First-principles data

With PBEsol, we obtain for Ca2TaIr4Si3 in P-4m2 a single-crystal elastic constant C33 of 258.2 GPa, a single-crystal elastic constant C44 of 62.17 GPa, a Poisson's ratio (Voigt–Reuss–Hill average) of 0.330, a polycrystalline P-wave velocity of 4.800 km s⁻¹, a transverse acoustic velocity vT in polycrystalline form of 2.418 km s⁻¹ and an elastic Debye temperature θD of 312.4 K.